When rhombohedral Al2Cu4Pd (space group R-3m) (wavelength: 800, thickness: 10) is calculated with GGA-PBEsol, the minimum plasma frequency over polarization directions is 7.72 eV, the intermediate-to-maximum principal plasma frequency ratio is 1, the reflectance R at λ = 800 nm is 94 %, the −Re(ε)/Im(ε) at a wavelength of 800 nm is 6.66, the lightness index L* is 78 and the red–green coordinate a* is 22.

We ran GGA-PBEsol on orthorhombic In2Mg (space group Cmmm) and found that its electron-phonon-coupling-weighted log-average phonon energy is 8.3 meV, its London penetration depth λ_L in the clean limit is 30 nm, its intrinsic coherence length ξ_0 is 874 nm, its relative spread of the superconducting gap Δ_k across the Fermi surface is 33 % and its λ⟨ω²⟩ is 76 meV².

When SrTl5PbH (space group P4/nmm) is calculated with r²SCAN+rVV10, the majority-minus-minority spin polarisation of the current is 0.0 %, the RMS Fermi velocity v_F,rms is 8.81 10⁵ m/s, the minimum plasma frequency over all directions is 1.07 eV, the ρλ product is 18.4 10⁻¹⁶ Ω m², the resistivity–mean free path product along the most favorable axis is 12.5 10⁻¹⁶ Ω m² and the ρλ figure of merit along the least favorable axis is 263.4 10⁻¹⁶ Ω m².

We ran r²SCAN on Ba3Ga2Ge4O14 (space group P321) and found that its hydrostatic piezoelectric coefficient d_h is 0.0 pC/N, its largest shear component of the piezoelectric tensor d_ij is 8.4 pC/N and its maximum thickness-shear mode (TSM) coupling k² is 3.2 %.

When orthorhombic ZnKPS4 (space group I222) is calculated with r²SCAN+rVV10, the magnetic moment is 0.00 Bohr magnetons per atom.

We ran r²SCAN on NaCl-type terbium arsenide (remark: 4f levels left out) and found that its N_v*K* for electrons (n = 10²⁰ cm⁻³, T = 300 K) is 3.7, its complexity factor (p-type, 10²⁰ carriers/cm³, 300 K) is 1.9 and its S (undoped, 300 K, both scattering models in agreement) is -6 μV/K.

We ran r²SCAN on BeAlWN3 (space group P3m1) and found that its energy separation between the highest and second-highest valence bands at the VBM k-point is 2.03 eV, its smallest splitting between the lowest and next conduction bands near the conduction band minimum is 2.62 eV and its minimum VB1–VB2 splitting over states near the VBM is 1.93 eV.

When ScCoP (space group Pnma) (no spin) is calculated with r²SCAN, the density ρ is 5.53 g/cm3, the E_coh is 5.17 eV per atom and the density of states at the Fermi level is 0.747 per eV per atom.